First-principles data

Compound & System & Functional & Remark & Initial-state Zn 1s core-level binding energy shift relative to the Zn average in the defect-free film [eV] & Initial-state Zn 1s core-level binding energy shift relative to the same atom in the defect-free structure [eV] \\
\hline
amorphous InGaZnO$_4$ generated with a cooling rate of 3 K/ps & Zn atom (bonded to 4 O; 3.02 Å from the defect) at interstitial H (charge +1; as a hydroxyl; nearest metals Zn at 2.5 Å, Zn at 2.6 Å, In at 2.7 Å, Zn at 2.9 Å and Zn at 3.0 Å) & r²SCAN & not checked against measurements; a learned potential made the glass; without the cell's charged background, about 0.2 eV higher per unit of positive charge; with the core hole its sign may differ & 0.27 & 0.01 \\